[optB88-vdW//r2SCAN+rVV10] clean Pt(111) surface, reaction [C5H4N]* + MoCl5 → Cl* + [C5H4N]MoCl4* at a full inhibitor layer of pyridine (bound by pyridine → C5H4N* + ½ H2; 4.2 per nm²), 1.67 nm² periodic slab model (remark: not checked against measurements; from a constrained structure, not a true saddle; the adsorbed precursor is ionized, so this holds only at about one per cell): activation energy from the adsorbed state = 1.77 eV
[r2SCAN+rVV10] pristine TiN(100), reaction SiMe2(C2H4CF3)(NMe2) → SiMe2(C2H4CF3)* + NMe2* (SiMe2(C2H4CF3)(NMe2) = (dimethylamino)dimethyl(3,3,3-trifluoropropyl)silane), 1.16 nm² periodic slab model: Bader charge on the reacting Ti atom in the transition state = 1.91 e, Bader charge on the reacting Si atom in the transition state = 2.90 e
[r2SCAN+rVV10] bare TaN(100) (cubic, distorted), full inhibitor layer of 3-hexyne (bound by hexyne → C6H9* + ½ H2), 1.54 nm² slab cell, inhibitor loading 3.2 molecules/nm² (remark: its electronic state is in doubt): widest pinhole diameter upon removal of the most weakly adsorbed molecule = 4.1 Å, van der Waals surface coverage = 0.98, widest opening diameter = 0.7 Å, mean top-atom height of the adsorbed molecules above the surface = 4.8 Å
[transition-state theory on HSE06-D3(BJ)//r2SCAN+rVV10] non-crystalline Si3N4 with areal densities of 4.3 F and 4.3 NH per square nanometre, reaction N-H* + RuCp2 → N-Ru(C5H5)* + CpH (RuCp2 = bis(cyclopentadienyl)ruthenium), supercell area 1.16 nm², p_gas = 10 Pa (remark: r2SCAN+rVV10 missed its lab check on sticking probabilities; a higher saddle may lie on the way; its edge-sharing tetrahedra may be unusually reactive; one patch of a glass that a learned potential made; the product can fall back, so it assumes a further step that takes 1 s; the slab has a lower form): log10 of the net rate per site in s⁻¹ at 150 °C, ignoring competing reactions = -24.1, log10 of the net rate per site in s⁻¹ at 250 °C, ignoring competing reactions = -18.6, log10 of the net rate per site in s⁻¹ at 350 °C, ignoring competing reactions = -15.0, log10 of the net rate per site in s⁻¹ at 450 °C, ignoring competing reactions = -12.6
[r2SCAN+rVV10] clean Ru(0001) surface, bis(cyclopentadienyl)dimethylhafnium adsorbed on a full inhibitor layer of bis(dimethylamino)dimethylsilane (bound by SiMe2(NMe2)2 → SiC6H17N2* + ½ H2; 1.9 per nm²), less one molecule per cell,, 1.57 nm² periodic slab model: minimum C(molecule)–Ru(surface) distance = 2.19 Å, precursor Hf height relative to the top of the undisturbed layer (highest heavy atom) = -0.5 Å, net QTAIM (Bader) charge of the adsorbed species = -0.47 e
[r2SCAN+rVV10] bare Cu(111), reaction Ta(NtBu)(NMe2)3 → C10H26N4Ta* + H* (by C-H scission; Ta(NtBu)(NMe2)3 = (tert-butylimido)tris(dimethylamido)tantalum) at a full inhibitor layer of aniline (bound by aniline → C6H6N* + ½ H2; 5.4 per nm²), less one molecule per cell,, 1.48 nm² cell: Bader charge on the reacting Cu atom in the transition state = 0.03 e, Bader charge on the reacting C atom in the transition state = 0.57 e, Bader charge on the reacting H atom in the transition state = -0.20 e
[HSE06-D3(BJ)//r2SCAN+rVV10] amorphous SiO2 surface with an OH density of 4.1 nm⁻², dicarbonyl(cyclopentadienyl)cobalt adsorbed on a full inhibitor layer of acetic acid (bound by AcOH + OH* → C2H3O2* + H2O; 3.4 per nm²), 1.45 nm² periodic slab model (remark: not checked against measurements; one patch of a glass that a learned potential made; the slab has a lower form): energy change on adsorption of the intact molecule (negative if bound) = -0.66 eV
[optB88-vdW//r2SCAN+rVV10] clean W(110) surface, reaction MoO2(acac)2 → C10H13MoO6* + H* (by C-H scission; MoO2(acac)2 = bis(acetylacetonato)dioxomolybdenum) at a full inhibitor layer of butanethiol (bound by BuSH → C4H9S* + ½ H2; 6.1 per nm²), less one molecule per cell,, 1.48 nm² periodic slab model (remark: not checked against measurements; an unconfirmed saddle; the reference layer relaxed to a lower form): TS energy relative to separated reactants = 0.43 eV, activation energy from the adsorbed state = 1.58 eV, TS energy on the inhibited surface relative to that on the uninhibited surface, each at its best site = 5.61 eV
[transition-state theory on r2SCAN+rVV10] clean Mo(110) surface, reaction InCp → C5H4In* + H* (by C-H scission; InCp = (cyclopentadienyl)indium) at a full inhibitor layer of butanethiol (bound by BuSH → C4H9S* + ½ H2; 5.9 per nm²), less one molecule per cell,, supercell area 1.54 nm², p_gas = 10 Pa (remark: not checked against measurements; assumes that the H is carried off; from a constrained structure, not a true saddle; the top may be a constrained point on the way into the layer; with estimated vibrations): log10 of the net rate per site in s⁻¹ at 150 °C, ignoring competing reactions = -4.2, log10 of the net rate per site in s⁻¹ at 250 °C, ignoring competing reactions = -3.4, log10 of the net rate per site in s⁻¹ at 350 °C, ignoring competing reactions = -2.8
[r2SCAN+rVV10] amorphous HfO2 surface with an OH density of 6.7 nm⁻², reaction Hf(NMe2)4 → HfC8H24N4(H)* (in which the surface's O-H bond parts, with what it took from the surface in brackets; Hf(NMe2)4 = tetrakis(dimethylamido)hafnium) at a full inhibitor layer of FC6H4NH2 (bound by FC6H4NH2 + OH* → C6H5NF* + H2O; 3.3 per nm²), 1.19 nm² periodic slab model (remark: not checked against measurements; one patch of a glass that a learned potential made): TS energy relative to separated reactants = -0.48 eV, activation energy from the adsorbed state = 0.38 eV, reaction energy before product desorption, relative to the separated reactants = -0.87 eV
[transition-state theory on r2SCAN+rVV10] clean a-Al2O3 surface, reaction Ru(dmbd)(CO)3 → RuC9H10O3* (in which its C bonds to the surface's O; Ru(dmbd)(CO)3 = tricarbonyl(2,3-dimethylbutadiene)ruthenium), supercell area 1.11 nm², p_gas = 10 Pa (remark: this method missed its lab check on sticking probabilities; one patch of a glass that a learned potential made; the product can fall back, so it assumes a further step that takes 1 s): log10 of the net rate per site in s⁻¹ at 150 °C, ignoring competing reactions = -0.8, log10 of the net rate per site in s⁻¹ at 250 °C, ignoring competing reactions = -3.7, log10 of the net rate per site in s⁻¹ at 350 °C, ignoring competing reactions = -5.7, log10 of the net rate per site in s⁻¹ at 450 °C, ignoring competing reactions = -7.1
[r2SCAN+rVV10] Co native oxide surface model: wurtzite CoO(0001), 5.7 OH/nm², all bridging, reaction O-[C6H11]* + Hf(NMe2)4 → O-Hf(NMe2)3* + [C6H11]NMe2* (Hf(NMe2)4 = tetrakis(dimethylamido)hafnium) at a full inhibitor layer of 3-hexyne (bound by hexyne + H* → C6H11*; 2.8 per nm²), less one molecule per cell,, 1.40 nm² periodic slab model (remark: an unconfirmed saddle): Bader charge on the reacting O atom in the transition state = -1.17 e, Bader charge on the reacting C atom in the transition state = 0.40 e, Bader charge on the reacting Hf atom in the transition state = 2.47 e, Bader charge on the reacting N atom in the transition state = -1.08 e
[rev-vdW-DF2//r2SCAN+rVV10] hydroxylated m-ZrO2(-111) surface (4.5 bridging OH/nm²), reaction O-H* + MoO2(acac)2 → O-MoO(OH)(acac)2* (MoO2(acac)2 = bis(acetylacetonato)dioxomolybdenum), 1.33 nm² periodic slab model (remark: r2SCAN+rVV10 missed its lab check on barriers; crowded by its periodic images): TS energy relative to separated reactants = -0.39 eV
[r2SCAN+rVV10] disordered RuO2 layer on Ru(0001), with 3.8 OH per nm² (a model of ruthenium's native oxide), reaction Hf(NMe2)4 → C8H23HfN4* + H* (by C-H scission; Hf(NMe2)4 = tetrakis(dimethylamido)hafnium) at a full inhibitor layer of butanethiol (bound by BuSH + OH* → C4H9S* + H2O; 3.8 per nm²), 1.57 nm² periodic slab model (remark: not checked against measurements; its electronic state is in doubt; one patch of a glass that a learned potential made): reaction energy before product desorption, relative to the separated reactants = -0.11 eV
[transition-state theory on r2SCAN+rVV10] bare Co(0001), reaction Co(CO)3(NO) → O* + C3CoNO3*, 0.84 nm² cell, gas at 10 Pa (remark: this method missed its lab check on sticking probabilities; with estimated vibrations): activation energy for reaction out of the adsorbed state from the Arrhenius equation at 250 °C = 0.42 eV, log10 of the frequency factor for reaction of the adsorbed molecule in s⁻¹ at 250 °C = 12.9, decadic logarithm of the rate coefficient in s⁻¹ for reaction out of the adsorbed state at 250 °C = 8.8, log10 of the reverse rate constant in s⁻¹ at 250 °C = -9.3, log10 of the reactive uptake coefficient at 250 °C = 0.0
[HSE06-D3(BJ)//r2SCAN+rVV10] a-MoO3 with 4.1 OH/nm² (Mo native oxide model), tricarbonyl(trimethylenemethane)ruthenium adsorbed on a full inhibitor layer of pyridine (bound by pyridine → C5H4N* + H*; 2.0 per nm²), less one molecule per cell,, 1.46 nm² periodic slab model (remark: not checked against measurements; one patch of a glass that a learned potential made): energy change on adsorption of the intact molecule (negative if bound) = -0.79 eV
[transition-state theory on optB88-vdW//r2SCAN+rVV10 (no better than guessing on published processes)] Ru(0001) (clean) vs. a-Al2O3 (7.2 OH nm⁻²), initial uptake of (benzene)(1,3-cyclohexadiene)ruthenium with no inhibitor, under 10 Pa of precursor (remark: r2SCAN+rVV10 missed its lab check on sticking probabilities; first steps on ideal surfaces, not a film's selectivity; one patch of a glass that a learned potential made; the slab has a lower form; this approach missed its lab check on selectivity; uptake on Al2O3 may be too low; uptake on Ru(0001) may be too high): lg of the substrate-to-substrate uptake rate ratio, Ru(0001) divided by Al2O3, T = 150 °C = 5.3
[transition-state theory on r2SCAN+rVV10] H-passivated Si(100)-2×1 with each dimer atom bonded to one H, reaction Si-H* + MoO2Cl2 → Si-(MoO2Cl2·H)*, supercell area 1.18 nm², p_gas = 10 Pa (remark: this method missed its lab check on sticking probabilities; a lower, reacted state exists; the product can fall back, so it assumes a further step that takes 1 s; with estimated vibrations): log10 of the net rate per site in s⁻¹ at 150 °C, ignoring competing reactions = -6.8, log10 of the net rate per site in s⁻¹ at 250 °C, ignoring competing reactions = -8.1, log10 of the net rate per site in s⁻¹ at 350 °C, ignoring competing reactions = -9.0, log10 of the net rate per site in s⁻¹ at 450 °C, ignoring competing reactions = -9.6